First-principles data

gas-phase reaction [AgMe]2 → 2 AgMe; a collision-limit estimate on ωB97M-V//PBE0-D3(BJ) (remark: not checked against measurements); log10 of the upper limit to the high-pressure-limit rate constant (s⁻¹) at 200 °C: 6.9; log10 of the upper limit to the high-pressure-limit rate constant (s⁻¹) at 300 °C: 8.5; log10 of the upper limit to the high-pressure-limit rate constant (s⁻¹) at 400 °C: 9.5
HCl attack on a Ga(OH)2(H2O)-PH2 cluster representing GaP with Ga–P bond rupture in aqueous medium, explicit solvation by 3 extra waters, 1 molar etchant in preassociated form, bond from metal to entering group formed first; r²SCAN-D4/SMD//B3LYP-D4 (remark: this method missed its lab check; the change with temperature is unreliable; the metal has fewer neighbors than in many solids, so may react far more easily than its film; the metal may hold too few waters; ωB97M-V's barriers on metals are below measured ones); log10 of the reaction rate per bond in 1/s from the Eyring equation at 80 °C with the preassociated etchant complex at 1 M: 4.4
dissociation of adsorbed Al(CH3)3 into adsorbed Al(CH3)2 and CH3 on the Al-terminated Al3Ta(110) surface; r²SCAN+rVV10//rev-vdW-DF2 (remark: the same calculation in rev-vdW-DF2 missed its lab check; the saddle is mainly another motion than the bond's breaking); activation energy (E_a) relative to the adsorbed reactant state: 0.38 eV; apparent activation barrier, referenced to the gas-phase reactant: -1.01 eV
amorphous-phase InGaZnO4, O atom (of a hydroxyl; neighbours Zn at 1.96 Å (which has 5 O), Zn at 2.10 Å (4 O), In at 2.25 Å (5 O); H at 0.978 Å; 0.98 Å from the defect) at interstitial H (charge -1; as a hydroxyl; nearest metals Zn at 2.4 Å, In at 2.6 Å, In at 2.6 Å, Zn at 2.8 Å and In at 3.2 Å); LAK on r²SCAN geometries (remark: such values missed their lab check; a learned potential made the glass; it may ionize in a larger cell; metals trap two of the electrons, and in HSE06 such forms are almost never as stable as charge +1; includes a lasting rearrangement of the glass); nuclear quadrupole coupling constant C_Q of ¹⁷O: -5.73 MHz; EFG asymmetry parameter η: 0.28
one additional Cu atom in an amorphous SiOₓ network with x = 1.5, q = 0, mean over supercells; PBEsol on r²SCAN geometries (remark: not checked against measurements; the glass is a bond-switching model); ΔE‡ for 10 Å migration from the lowest-energy site: 1.15 eV
SiMe3(NMe2) adsorbed on β-Si3N4(0001) with 6.0 OH and 6.0 NH per nm², molecularly adsorbed at 0.67 per nm²; r²SCAN+rVV10 (remark: not checked against measurements; the surface is metastable, as it has a lower form); adsorption energy (negative if bound): -0.94 eV
trimethylsilylated amorphous SiO2 (2.1 OSiMe3 nm⁻², 2.1 OH nm⁻²), band of the antisymmetric Si-O stretch of OH bonded to Si (mixed with the motion of the slab's own bonds; one mode per cell), 1.5 nm² surface cell; GGA-PBEsol (remark: one small patch, and a learned potential made the glass); avg. bond length (stretching bonds): 1.607 angstrom
cobalt at the Σ9 (114)[1-10] symmetric tilt grain boundary in fcc copper, solute coverage of one atom per 1.08 nm²; r²SCAN (remark: only its sign was checked against measurements); change in Griffith work of interfacial separation per solute atom (Rice-Wang, negative if embrittling), solute at the energetically preferred site on either fracture surface: 0.06 eV; Δ(2γ_int), solute at its most stable site on either fracture surface: 0.01 J/m2
interstitial O in a stack of orthorhombic Hf0.5Zr0.5O2 between TiN(111) electrodes, interface #2, 1.2 Å from the electrode's outermost atomic layer, 6.3×10¹³/cm²; HSE (remark: one site in one model; run without spin); Bader charge transfer from defect to electrode, in electrons gained by the electrode: -0.83; Bader charge of the O atom: -1.42 e
TiAl2 (Cmmm), chemical (antisite) disorder, chemical long-range order 0.74 on a scale from 0 for random to 1 for ordered; r²SCAN on PBEsol geometries (remark: run without spin, though such a defect may be magnetic); DOS at E_F: 0.55 states/(eV atom); ΔE per atom with respect to the ideal crystal: 0.114 eV atom⁻¹
diamond cubic Si (Fd-3m), C on Si's site next to a vacancy of Si, net spin 0 μB at charge 0 and 1 μB at charge -1; HSE (remark: the spin is unsure; may be a broken-symmetry spin state; such values missed their lab check); E_rel (q = 0, from the q = -1 geometry): 0.11 eV; S (q = 0, from the q = -1 geometry): 3.3; effective vibrational energy ħΩ of the charge 0 state along the 0/-1 configuration coordinate: 34 meV; E_rel (q = -1, from the q = 0 geometry): 0.12 eV; S (q = -1, from the q = 0 geometry): 3.3; effective vibrational energy ħΩ of the charge -1 state along the 0/-1 configuration coordinate: 35 meV
scission of surface-bound CC(O)O into surface-bound CO2 and a carbon adatom on Mo(321); r²SCAN+rVV10//rev-vdW-DF2 (remark: not checked against measurements); energy of reaction with all species adsorbed separately: 0.02 eV
amorphous InGaZnO_x (In/Ga/Zn molar ratio 3/1/2), O atom (neighbours Ga at 1.86 Å (which has 3 O), Zn at 1.89 Å (4 O), In at 2.12 Å (5 O); 2.38 Å from the defect) at an O vacancy holding one H (charge -1; as H on metal; the missing O was bonded to 2 In and 1 Ga; nearest metals In at 2.0 Å, In at 2.3 Å, Ga at 2.4 Å, Ga at 3.0 Å and Zn at 3.5 Å); HSE06 ΔSCF on r²SCAN geometries (remark: not checked against measurements; a learned potential made the glass; metals trap two of the electrons, and in HSE06 such forms are almost never as stable as charge +1; without the cell's charged background, about 0.2 eV higher per unit of positive charge); O 1s core-level binding energy shift relative to the O average in the defect-free film: -0.43 eV
monoclinic hafnium oxide (P2_1/c), Re-on-Hf substitution, M_tot = 2 μ_B at q = -1, M_tot = 3 μ_B at q = -2; HSE (remark: a lower electronic state was found; one charge is never the lowest (negative U); the spin is unsure; the carrier changes its orbital on the way; one vibration describes it poorly; from an extrapolated curve; such barriers missed their lab check, and real ones can be far lower); classical barrier to electron trapping by the defect in charge state -1, from configuration-coordinate curves: 1.06 eV; E_b (Marcus), electron capture, q = -1: 0.44 eV
W((CH3)3CN)(N(CH3)2)2 adsorbed on Si-terminated tetragonal WSi2(112); RPBE//rev-vdW-DF2 (remark: the same calculation in rev-vdW-DF2 missed its lab check); E_form using solid W and CH4, NH3 and H2 gases as references: 7.80 eV
NH3/AlN(10-10), clean surface, molecularly adsorbed at 1.08 per nm²; rev-vdW-DF2//r²SCAN+rVV10 (remark: not checked against measurements); adsorption energy (negative if bound): -1.80 eV